Calculated properties

We ran transition-state theory on r2SCAN+rVV10 (no better than guessing on published processes) on the initial uptake of MoOCl4 with no inhibitor on clean Mo(110) vs. AlN(0001) with 75% of the top-layer Al atoms capped by NH₂ and the other 25% by NH₃ (gas-phase precursor at a pressure of 10 Pa) (remark: this method missed its lab check on sticking probabilities; first steps on ideal surfaces, not a film's selectivity; this approach missed its lab check on selectivity; uptake on Mo(110) may be too high) and found that its log10[uptake rate on Mo(110) / uptake rate on AlN] at 250 °C is 4.1, its log10[uptake rate on Mo(110) / uptake rate on AlN] at 400 °C is 4.3 and its log10[uptake rate on Mo(110) / uptake rate on AlN] at 550 °C is 4.3.